BaTe (Pm-3m) | r2SCAN+rVV10 | net magnetization: 0.00 μB per atom
NiIn2O5 (P2_1/c) | r2SCAN+U | net magnetization: 0.00 μB per atom
Zn3GaN3 (P2/m) | DFT (r2SCAN) | net magnetization: 0.00 μB per atom
Ni2IrO5 (Pc) | r2SCAN+U | net magnetization: 0.25 μB per atom
CaPtGa2O5 (C2/m) | DFT (r2SCAN) | net magnetization: 0.00 μB per atom
NbVF6 (P2/c) | r2SCAN+U | net magnetization: 0.50 μB per atom
Co2FeRuS5 (Cm) | r2SCAN+rVV10 | net magnetization: 0.00 μB per atom
Sr7LaTi6V2N16 (P4mm) | DFT (r2SCAN) (remark: the magnetic order is undecided) | net magnetization: 0.06 μB per atom
CuTiO3 (P1) | r2SCAN+U | net magnetization: 0.00 μB per atom
CsKSrSi4 (P2_13) | DFT (r2SCAN) | net magnetization: 0.00 μB per atom
LaFe4Sb12 (Im-3) | DFT (r2SCAN) | net magnetization: 0.00 μB per atom
RbK2LiGe2Si2 (Pnma) | DFT (r2SCAN) | net magnetization: 0.00 μB per atom
PtAu2CrO6 (P2_1/c) | r2SCAN+U (remark: the magnetic order is undecided) | net magnetization: 0.23 μB per atom
AuIn2Sn (P-3m1) | DFT-PBEsol | net magnetization: 0.00 μB per atom
BiTeS4 (P-1) | r2SCAN+rVV10 | net magnetization: 0.00 μB per atom
FeCuAsI (P21) | r2SCAN+rVV10 | net magnetization: 0.00 μB per atom